Computed values

reaction Ru(cymene)(chd)* + O* → Ru(cyclo[CH2CHCHCHCHCH])(cymene)* + OH* on Ru(0001), chd: 1,3-cyclohexadiene, cymene: p-cymene / harmonic transition-state theory on rev-vdW-DF2 (remark: this method missed its lab check on barriers) / log10 k_fwd (s⁻¹ per site, unit coverages) at 200 °C -6.1 / log10 k_fwd (s⁻¹ per site, unit coverages) at 300 °C -2.8 / log10 k_fwd (s⁻¹ per site, unit coverages) at 400 °C -0.4 / log10 kb (s⁻¹ per site, unit coverages) at 300 °C -19.9
the reaction CCCCC* → CCC* + C2* on Mo(110) / harmonic transition-state theory on rev-vdW-DF2 (remark: this method missed its lab check on barriers) / decadic logarithm of the forward rate coefficient in s⁻¹ at 200 °C 7.4 / decadic logarithm of the forward rate coefficient in s⁻¹ at 300 °C 8.5 / decadic logarithm of the forward rate coefficient in s⁻¹ at 400 °C 9.2 / log10 kb (s⁻¹ per site, unit coverages) at 300 °C 0.7
CO2* → CO* + O* on Rh(111) at a CO precoverage of 6.0 nm⁻², 1.01 nm² cell / harmonic transition-state theory on optB88-vdW//rev-vdW-DF2 (remark: the same calculation in rev-vdW-DF2 missed its lab check on clean surfaces' barriers) / decadic logarithm of the forward rate coefficient in s⁻¹ at 200 °C 2.4 / decadic logarithm of the forward rate coefficient in s⁻¹ at 300 °C 3.9 / decadic logarithm of the forward rate coefficient in s⁻¹ at 400 °C 5.0 / log10 kb (s⁻¹ per site, unit coverages) at 300 °C 2.8 / log10 γ (reaction probability per gas-phase collision with the surface, no blocking by the layer, 300 °C) -7.2